DFT results

We ran mTASK on Al on the Ta site in LiNbO3-type TaLiO₃ (1 in 8) and found that its total magnetic moment per cell is 2 μ_B and its maximum local spin moment is 0.561 μ_B. When a neutral Sb vacancy (site 1 of 3) in AgPd₃Ca₂Sb₄ [P-4m2, tetragonal] (30-atom cell) is calculated with v2-sregTM, the DOS within ~0.4 eV of EF is 0.437 states/eV per atom. When a neutral Se-on-Ni antisite (4-fold site) in AgNi5Se8 [I-4m2] (28-atom cell) is calculated with LDA, the DOS within ~0.4 eV of EF is 0.590 states/eV per atom. We ran GGA-PBEsol on the ordered Zr₀.₅Ti₀.₅Mn₂ (10-10) surface [P-3m1, trigonal] (4.1 Å film) (remark: doubtful) and found that its distance between the top and bottom atomic planes of the slab is 3.257 Å. When a neutral C vacancy in C [P6/mmm, hexagonal] (72-atom cell) is calculated with r²SCAN+rVV10 (remark: doubtful: the moment doesn't fit the electron count, so bands are partly filled on this k-mesh), the total magnetic moment per cell is 2.111 μ_B and the maximum local spin moment is 0.392 μ_B. When P on the As site in zinc-blende InAs [F-43m, cubic] (1 in 16) is calculated with AM05 (remark: doubtful: it includes the strain energy of another functional's geometry), the substitution energy E_sub is 0.11 eV. When FeSr₃N₃ [P6₃/m, hexagonal] is calculated with r²SCAN, the lattice parameter a is 7.610 Å and the length of lattice vector c is 5.286 Å. When the GaHg₂CsTe₄ (001) surface [I222, orthorhombic] (14.1 Å film) is calculated with HSEsol, the electron affinity χ is 3.64 eV.